With transition-state theory with Eckart tunneling on PW6B95-D3(BJ)//ωB97X-D3(BJ), we obtain for the gas-phase reaction MoOCl4 + Si(OOH)(OSiH3)3 → Mo(OOSi(OSiH3)3)(OH)Cl4 (second reactant: a molecular model of a hydroperoxide; surface modeled: silica) (remark: not checked against measurements; another of the model's groups binds in the highest saddle, which may lie too low) a log10 of the bimolecular rate constant in cm³/(molecule·s) at 100 °C (high-pressure limit) of -29.6, a log10 of the bimolecular rate constant in cm³/(molecule·s) at 200 °C (high-pressure limit) of -27.2, a log10 of the bimolecular rate constant in cm³/(molecule·s) at 300 °C (high-pressure limit) of -25.5 and a log10 of the bimolecular rate constant in cm³/(molecule·s) at 400 °C (high-pressure limit) of -24.3.

Calculations on the gas-phase AlH(CH3)2···AlI3 adduct formed prior to ligand exchange to AlH(CH3)I and Al(CH3)I2 (singlet) with ωB97X-D3(BJ) yield an Al–C separation for the bond created by the reaction of 4.01 Å and a Mayer bond order of the Al–C bond formed in the reaction of 0.00.

Calculations on O-for-N substitution in the TaN(001)/a-SiO2/TaN(001) stack (excess O: 4.0 nm⁻²) (in the electrode's outer plane at interface 1, at a site bonded to 5 Ta, 8.0×10¹³ per cm²) with GGA-PBEsol (remark: one site in one model; not checked against measurements) yield an E_form (E_F = electrode Fermi level, μ referenced to molecular O2 and N2) of -1.64 eV.

With r²SCAN, we obtain for an O–O defect pair (OC–OC) in beta-carborundum (in its lowest form at each charge) (remark: not checked against measurements) a min eig(P_ij), elastic dipole tensor, q = +2, E_F − E_VBM = 0 (positive for expansion) of -16.4 eV, an intermediate principal value of the elastic dipole tensor (positive = expansive) for charge state +2, Fermi level at the VBM of -5.0 eV and a largest elastic dipole eigenvalue at charge +2, Fermi energy at the valence-band maximum (positive if the lattice expands) of 27.3 eV.

Calculations on the gas-phase dissociation W(CF3)F5⁺ (rearranged) → WF5 + CF3⁺ with ωB97M-V//ωB97X-D3(BJ) (remark: not checked against measurements) yield a dissociation energy D_0 of 1.47 eV.

Calculations on interstitial Ge in zinc-blende SiGe (space group F-43m) (an ordered alloy, net spin 0 μB at charge +2 and 1 μB at charge +1) with HISS (remark: one charge is never the lowest (negative U); this method missed its lab check) yield a (+/2+) double donor level above the valence band of 0.99 eV and a (+/2+) double donor level below the conduction band of 0.36 eV.

With PBEsol ΔSCF on r²SCAN geometries, we obtain for a vacancy of N next to interstitial H in BN (space group F-43m) (charge 0, atom: N with 4 B at 1.55 to 1.59 Å, 2.5 Å from the defect) (remark: such values missed their lab check) a ΔBE(N 1s) vs. defect-free bulk of 0.07 eV.

Calculations on the gas-phase oxidative addition Rh(acac)(cod) + HI → RhH(acac)(cod)I (acac: acetylacetonate, cod: 1,5-cyclooctadiene) with ωB97X-D3(BJ) yield a q(Rh) (Hirshfeld, reactant 1) of 0.34 e, a reacting I-H bond distance in reactant 2 of 1.61 Å, an I–H Mayer bond order in the second reactant (reacting bond) of 0.99 and a q(I) (Hirshfeld, second reactant) of -0.06 e.

With r²SCAN, we obtain for interstitial H in amorphous Ga-Zn oxide (Ga:Zn = 1:1) (charge +1, as a hydroxyl whose O is bonded to Ga at 1.85 Å, Ga at 1.88 Å, with the next O 1.52 Å from H) (remark: a learned potential made the glass; this method's wavenumbers just missed their lab check) an O-H stretching mode frequency (harmonic) of 2518 cm-1, an O–H distance of 1.028 Å and a q_Bader(H) of 0.64 e.

With r²SCAN, we obtain for a Zn atom (bonded to 4 O; 3.66 Å from the defect) at interstitial H (charge -1; as a hydroxyl; nearest metals Zn at 2.2 Å, Zn at 2.7 Å, In at 2.7 Å, Zn at 2.7 Å and Zn at 2.8 Å) in a-In–Ga–Zn–O with cation ratio In:Ga:Zn = 1:1:4 (remark: not checked against measurements; a learned potential made the glass; it may ionize in a larger cell; metals trap two of the electrons, and in HSE06 such forms are almost never as stable as charge +1; without the cell's charged background, about 0.2 eV higher per unit of positive charge; with the core hole its sign may differ) an initial-state Zn 1s core-level shift (CLS) from the mean Zn binding energy in the defect-free film of -0.30 eV and a Zn 1s binding energy shift without final-state effects, relative to the same atom in the absence of the defect of -0.20 eV.

With RPBE, we obtain for the fcc Cu Σ5(310)[001] symmetric tilt grain boundary with substitutional Sb (one Sb atom per 0.20 nm² of boundary, pulled along its normal at 0 K with the lateral lattice held, 40-site bicrystal 3.6 Å across at its narrowest with boundaries 12 Å apart, strain counted from the clean bicrystal's length, tension positive) a σ_nn(ε = 18%) of 11.4 GPa.

With RPBE-D3//r²SCAN+rVV10, we obtain for acetic acid adsorbed on Ge(100)-(2×1), with one OH and one H on each dimer, and every OH on the same side of the row (coverage 0.78 per nm², intact) (remark: not checked against measurements) an E_ads (negative for stable adsorption) of -0.72 eV.

With HSE, we obtain for (2H)_O in low-density a-InGaZnO4 (density 5.24 g/cm³) (mean over sites) (remark: a learned potential made the glass; not checked against measurements) a H incorporation energy per atom in the vacancy, referenced to H2 gas, charge 0 when empty and 0 when filled, Fermi level at the CBM (negative is favorable) of 0.06 eV and a H incorporation energy per atom in the vacancy, referenced to H2 gas, charge +2 when empty and 0 when filled, Fermi level at the CBM (negative is favorable) of -0.17 eV.

With PBE0-D3(BJ)//ωB97X-D3(BJ), we obtain for the gas-phase ion-pair formation e⁻ + AsCl2(OtBu) → AsCl(OtBu)⁺ + Cl⁻ + e⁻ (remark: not checked against measurements) a minimum energy thermochemically required for the reaction at 0 K of 7.23 eV.

Calculations on the gas-phase dissociative electron attachment e⁻ + Nb(NMe2)2 → Nb(NMe2)⁻ + NMe2 with r²SCAN-D4//ωB97X-D3(BJ) (remark: not checked against measurements) yield a minimum energy thermochemically required for the reaction at 0 K of 3.03 eV.

With harmonic transition-state theory on optB88-vdW//rev-vdW-DF2, we obtain for the reaction CH2CHCHCH2* + O* → CH2CHCHCH* + OH* on Rh(111) (remark: the same calculation in rev-vdW-DF2 missed its lab check on barriers) a log10(k_f/s⁻¹) at 200 °C, per site at unit coverages of -1.5, a log10(k_f/s⁻¹) at 300 °C, per site at unit coverages of 1.1, a log10(k_f/s⁻¹) at 400 °C, per site at unit coverages of 2.9 and a common logarithm of the rate constant of the back reaction in s⁻¹ per site, at 300 °C and unit coverages of 2.8.

Calculations on a freestanding (111) thin film (t = 1.72 nm) of zirconium(III) nitride (ZrN) (space group Fm-3m) (13 atomic layers, both faces Zr-terminated, 300 K, current along [10-1]) with r²SCAN (remark: not checked against measurements; magnetic here, unlike the bulk, perhaps spuriously; functionals differ widely on its moments) yield a ballistic conductance per unit width at E − E_F = -0.2 eV of 12.6 G₀/nm, a ballistic conductance per unit width at E − E_F = -0.1 eV of 13.2 G₀/nm, a ballistic conductance per unit width at E − E_F = +0.1 eV of 13.8 G₀/nm and a ballistic conductance per unit width at E − E_F = +0.2 eV of 14.6 G₀/nm.

Calculations on Al on the Si site at the (113) twin boundary in C54 TiSi2 (substituting for Si 0.5 Å from the boundary plane, one solute atom per 0.72 nm², with a the shortest axis and c the longest) with r²SCAN (remark: not checked against measurements) yield a segregation energy E_seg (zero: solute substituting in bulk TiSi2, negative: bound) of -0.24 eV.

Calculations on gaseous Rh(cod) (name: (1,5-cyclooctadiene)rhodium) with ωB97M-V//ωB97X-D3(BJ) (remark: not checked against measurements; a ground state's spin is unsure) yield an adiabatic electron affinity (AEA) of 0.02 eV and a negative-ion vertical detachment energy of 0.34 eV.

With r²SCAN + transition-state theory with r²SCAN vibrations, we obtain for Al3Li intermetallic (space group Pm-3m) (0.2 at.% excess Li) (remark: this method missed its lab check on diffusion in compounds; a lower path may exist) an E_a of the formula-unit net-transport diffusivity (not tracer) at 300 °C of 1.76 eV, a log10 of the mass-transport (not tracer) diffusion coefficient of whole formula units in cm²/s at 100 °C of -24.3, a log10 of the mass-transport (not tracer) diffusion coefficient of whole formula units in cm²/s at 300 °C of -16.6, a log10 of the mass-transport (not tracer) diffusion coefficient of whole formula units in cm²/s at 400 °C of -14.3, an Arrhenius prefactor of the formula-unit diffusivity for net mass transport, non-tracer of 0.07 cm²/s and a ΔV* for diffusion of whole formula units (net transport, not tracer) of 0.97 atomic volumes.

Calculations on wurtzite AlN alloyed with Zn and Ge at 8.33% and 8.33% of the cation sites, respectively (stress-free, one quasi-random Al40Zn4Ge4N48 cell) with r²SCAN+rVV10 yield a crystal volume per cation-sublattice site of 21.09 Å^3, a c/a ratio of 1.609 and a mean u parameter of 0.3806.

Calculations on the band of the umbrella of GeH3 bonded to Ge (one mode per cell) at the reacting site after the step GeH4(g) → GeH3* + H* (at the two atoms of one dimer (bare Ge and bare Ge)) on otherwise H-covered Si(001)-2×1 (2.4 nm² cell) with r²SCAN+rVV10 (remark: not checked against measurements; this method's intensities are noisy on Si and Ge, and weak ones by twofold or more; the product may have lower forms) yield an out-of-plane IR intensity per cell of 100 km/mol.

With GGA-PBEsol, we obtain for C at the Ru(0001)/N-terminated WC-type TaN(0001) coincidence interface (one solute atom per 1.01 nm², matched at 16:13 surface cells, rotated by 13.9°, TaN strained by 2.2% and 2.2%) (remark: the same calculation in r2SCAN missed its lab check; an idealized interface, with no sites tried inside the TaN; the fracture surfaces are metastable) a ΔW_sep per solute atom (Rice-Wang), solute on the Ru fracture surface, negative for embrittlement of -0.97 eV.

Calculations on the reaction cyclo[CCHCHCHCH]* → cyclo[CCCHCHCH]* + H* on Al/Sc-terminated Al3Sc(111) precovered with 13.8 Al per nm² (1.16 nm² cell) with harmonic transition-state theory on optB88-vdW//rev-vdW-DF2 (remark: the same calculation in rev-vdW-DF2 missed its lab check on clean surfaces' barriers) yield a lg(k_fwd/s⁻¹) at 200 °C of 4.3, a lg(k_fwd/s⁻¹) at 300 °C of 5.9 and a lg(k_fwd/s⁻¹) at 400 °C of 7.0.